- ordered In₀.₅Ga₀.₅Al₅N₅As (space group P1, triclinic): PET-OMat-S (machine-learned potential) compression modulus 136 GPa
- In5AlP6 (space group R3): PET-OMAD-S (machine-learned potential) compression modulus 67 GPa
- ZnCu (space group Fd-3m): SevenNet-0 (machine-learned potential) compression modulus 106 GPa [observed: ZnCu (phase not stated): bulk modulus 116.2 GPa (293 K, cubic, from single-crystal elastic constants)]
- Ir₄Cu₃Ni (space group Fmm2, orthorhombic): PET-OMat-S (machine-learned potential) compression modulus 228 GPa
- LaLu₇Si₈O₂₈ (space group P1, triclinic): DFT-PBEsol compression modulus 159 GPa
- Na₂AgAuTe₂ (space group P6̄m2, hexagonal): MACE-MPA-0 (machine-learned potential) compression modulus 30 GPa
- ordered Hf₀.₅Zr₁.₅Ni₂Au (space group Amm2, orthorhombic): PET-OMat-S (machine-learned potential) compression modulus 151 GPa
- Ta₂RuNi₅ (space group Cmmm, orthorhombic): SevenNet-l3i5 (machine-learned potential) compression modulus 221 GPa
- In₃P₂As (space group Pmm2, orthorhombic): GFN1-xTB (tight binding) compression modulus 62 GPa
- Cd₂TaNbO₇ (space group Cm, monoclinic): SevenNet-l3i5 (machine-learned potential) compression modulus 96 GPa
- Ga₂AlAsP₂ (space group C222₁, orthorhombic): DFT-PBEsol compression modulus 80 GPa
- TlHgInCl₆ (space group P312, trigonal): DFT (r2SCAN) compression modulus 20 GPa
- Fr3CsCuBr3 (space group Amm2): PET-MAD-S 1.6 (machine-learned potential) compression modulus 10 GPa
- lithium gallium sulfide (space group I4̄2d, tetragonal): DFT-PBEsol compression modulus 48 GPa
- YNi₄Ga₂Al (space group R3̄m, rhombohedral): SevenNet-l3i5 (machine-learned potential) compression modulus 127 GPa
- W3S7O2 (space group Cmmm): PET-MAD-S 1.6 (machine-learned potential) compression modulus 101 GPa